trigonal ordered Cs0.5Na2.5Bi (space group P3m1), Vac_Na[0] (next to 4 Bi, 1 Cs and 6 Na), simulation box of 32 atoms by revPBE0 (remark: doubtful) → computed largest spacing between adjacent energy levels near the Fermi level 0.640 eV, computed ε(lowest unoccupied) − ε(highest occupied) 0.640 eV
Nb2GaC MAX phase (space group P63/mmc), Au substituting for Nb, 25% Au by LDA → electronic DOS in a window of about ±0.4 eV centered on the Fermi energy 0.436 states/eV per atom
rhombohedral ordered Mg0.125Zn0.875O (space group R3m), Cu_Zn (site 1 of 7), site fraction 1/21 by r²SCAN → lattice parameter a 3.223 angstrom, length of lattice vector c 63.01 angstrom, ⟨d_NN⟩ (dopant site, 4-fold coordination) 1.974 angstrom, relative change in volume per atom -0.202 %
orthorhombic BaScCuTe3 (space group Cmcm) by r²SCAN → computed bandgap 0.49 eV
Rh2AgSn2 (space group P4/mbm), (101) surface, 11.4 Å film by HSE06 (remark: doubtful: it includes the strain energy of another functional's geometry) → surface energy 1.30 J m-2
cubic Mg2NiAg(110) (space group Fm-3m), 4.5 Å thin film by HLE17 → electronic DOS in a window of about ±0.2 eV centered on the Fermi energy 0.494 states/eV per atom
SrAg6As2 (space group P4/mmm) by PBEsol → electronic DOS in a window of about ±0.4 eV centered on the Fermi energy 0.316 states/eV per atom
VGeSb (space group P4/nmm) by PET-OMat-S (machine-learned potential) → cell volume per atom 17.5 Å3/atom
rhombohedral ordered Cs0.5K0.5O4Br (space group R-3m) by r²SCAN → cell volume per atom 18.4 Å3/atom
tetragonal Ba2TaS2Se2(100) (space group I4/mmm), 11.9 Å thin film by v2-sregTM → WF 3.37 eV
tetragonal Rh3Al (space group P4/mbm), Cd_Al, site fraction 1/8 by r²SCAN → lattice parameter a 5.207 angstrom, length of lattice vector c 4.091 angstrom, ⟨d_NN⟩ (dopant site, 8-fold coordination) 2.657 angstrom, relative change in volume per atom 1.395 %
tetragonal cadmium ferrite (CdFe2O4) (space group I4_1/amd) by BLYP → maximum atom-resolved spin moment 3.830 μB
orthorhombic cadmium metastannate (CdSnO3) (space group Pnma), (100) surface, 5.6 Å thin film by r2SCAN+D3(BJ)-ATM → ionization potential (IP) 6.45 eV
D019 WIr3(0001) (space group P6_3/mmc), 4.4 Å thin film by PBEsol → electronic DOS in a window of about ±0.2 eV centered on the Fermi energy 1.170 states/eV per atom
orthorhombic NbPdGe (space group Pnma) by r²SCAN → incompressibility 188 GPa
cuprite copper(I) oxide, Ga_Cu, site fraction 1/16 by PET-OMat-S (machine-learned potential) → substitutional energy -0.10 eV
C-type gadolinia by r²SCAN → maximum atom-resolved spin moment 6.862 μB
tetragonal Pt6PdSn (space group P4/mmm), Si_Sn, site fraction 1/4 by r²SCAN → lattice parameter a 3.928 angstrom, length of lattice vector c 8.099 angstrom, ⟨d_NN⟩ (dopant site, 12-fold coordination) 2.791 angstrom, relative change in volume per atom -0.561 %
rhombohedral MnV2ZrO6 (space group R3) by TM → computed ε(lowest unoccupied) − ε(highest occupied) 0.000 eV
orthorhombic Zr3Ti4As4 (space group Immm), Vac_Zr[0] (11-fold site), simulation box of 33 atoms by r²SCAN → electronic DOS in a window of about ±0.4 eV centered on the Fermi energy 0.664 states/eV per atom
TaW3Mo4 (space group Immm), (100) surface, 7.9 Å film by HISS → computed bandgap 0.00 eV
trigonal CaMg2AsSb (space group P3m1), Vac_Sb[0], vs. pure elements, 45 atoms/cell by PBEsol (remark: doubtful) → E_form 2.83 eV
AgBSe2, Al_B in a sheet, site fraction 1/8 by HSE06 (remark: doubtful) → EA 3.61 eV
VFe2Pt9 (space group P4/mmm), neutral V vacancy, 48-atom cell, from the pure elements by r²SCAN → E_form 2.37 eV